DFT results

| Compound | Symmetry | Method | Result |
|---|---|---|---|
| Sr2Mn(CO3)F5 | P21/c, No. 14 | r2SCAN+U | number of electrons in occupied 2p states per F atom 5.7; normalized first moment of the occupied F 2p projected density of states about the VBM -3.88 eV |
| Ba6RhN2Cl3 | C2/m | r2SCAN+rVV10 | number of electrons in occupied 3p states per Cl atom 5.7; normalized first moment of the occupied Cl 3p projected density of states about the VBM -4.64 eV |
| ordered Rb0.5Na0.5BBr4 | R-3, No. 148 | r2SCAN+rVV10 | number of electrons in occupied 4p states per Rb atom 6.0; normalized first moment of the occupied Rb 4p projected density of states about the VBM -9.12 eV; number of electrons in occupied 2p states per B atom 2.2; number of electrons in occupied 4p states per Br atom 5.3; normalized first moment of the occupied Br 4p projected density of states about the VBM -1.57 eV |
| SrTi4(PO4)6 | R-3, No. 148 | r2SCAN meta-GGA | number of electrons in occupied 3d states per Ti atom 1.9; normalized first moment of the occupied Ti 3d projected density of states about the VBM -3.76 eV; number of electrons in occupied 3p states per P atom 1.0; normalized first moment of the occupied P 3p projected density of states about the VBM -5.04 eV; number of electrons in occupied 2p states per O atom 5.0; normalized first moment of the occupied O 2p projected density of states about the VBM -2.74 eV |
| AgV4S8 | C2/m | r2SCAN meta-GGA | number of electrons in occupied 4d states per Ag atom 9.7; band center ε_4d − E_F of occupied Ag states -3.74 eV; number of electrons in occupied 3d states per V atom 3.7; band center ε_3d − E_F of occupied V states -2.57 eV; number of electrons in occupied 3p states per S atom 4.6; band center ε_3p − E_F of occupied S states -3.32 eV |
| Ca8InN4 | I4/m, No. 87 | r2SCAN meta-GGA | number of electrons in occupied 5s states per In atom 1.6; band center ε_5s − E_F of occupied In states -4.88 eV; number of electrons in occupied 5p states per In atom 3.2; band center ε_5p − E_F of occupied In states -0.92 eV; number of electrons in occupied 2p states per N atom 4.9; band center ε_2p − E_F of occupied N states -2.25 eV |
| Cr6AlSn | R-3, No. 148 | r2SCAN meta-GGA | number of electrons in occupied 3d states per Cr atom 5.0; band center ε_3d − E_F of occupied Cr states -2.36 eV; number of electrons in occupied 3p states per Al atom 2.7; band center ε_3p − E_F of occupied Al states -3.07 eV; number of electrons in occupied 5s states per Sn atom 1.3; band center ε_5s − E_F of occupied Sn states -8.78 eV |
| SrLaPd2P2 | P63/mmc, No. 194 | r2SCAN meta-GGA | number of electrons in occupied 5d states per La atom 2.0; number of electrons in occupied 4f states per La atom 0.2; band center ε_4f − E_F of occupied La states -1.86 eV; number of electrons in occupied 4d states per Pd atom 9.3; band center ε_4d − E_F of occupied Pd states -3.26 eV; number of electrons in occupied 3p states per P atom 4.1 |